Simulation summary

r2SCAN predicts that B6 Ba7 Hf1 O18 (R-3, no. 148) has an n-type DOS effective mass of 0.72 m_0, an effective density of states at the conduction band edge at 300 K of 1.5e+19 cm⁻³, a spacing of the two lowest CBs of 0.19 eV, a valence-band hole effective mass of 7.1 m_0, a density of states effective mass of holes of 14 m_0 and an effective density of states for holes at T = 300 K of 1.3e+21 cm⁻³.
r2SCAN gives Rh2 Sn1 V1 (I4/mmm, no. 139) an ε1 at 633 nm of 3.2 and an imaginary permittivity ε″ at 633 nm of 19.
HSE06 predicts that KSrYWO6 (F-43m) has a calculated band gap Eg of 3.97 eV.
r2SCAN+rVV10 shifted to the HSE06 gap gives Bi4 S9 Y2 (P-3c1, no. 165) a static index of refraction (electronic only) of 3.01, an optical dielectric constant of 9.08, a refractive index n (λ = 589 nm) of 3.44, an optical anisotropy Δn in the long-wavelength limit of 0.042, a birefringence (λ = 589 nm) of 0.004 and a direct optical absorption onset E_onset at 1 μm⁻¹ of 2.53 eV.
r2SCAN gives Ca1 Li2 S4 Zr1 (P2/m, no. 10) an electron band mass of 0.60 m_0.
HSE06 gives Cr1 F4 Tl1 (C2/c, no. 15) a size of the largest magnetic moment inside any chromium atomic sphere of 2.40 μB.
r2SCAN predicts that Ag1 Cu1 Zn1 Zr1 (F-43m, no. 216) has a bulk modulus B0 of 127 GPa.
r2SCAN+rVV10 shifted to the HSE06 gap predicts that C10H16N6O4S (P-1, no. 2) has a static index of refraction (electronic only) of 1.73, an optical dielectric constant of 3.00, a refractive index n (λ = 589 nm) of 1.77, an optical anisotropy Δn in the long-wavelength limit of 0.261, a birefringence (λ = 589 nm) of 0.291 and an Abbe's number of 28.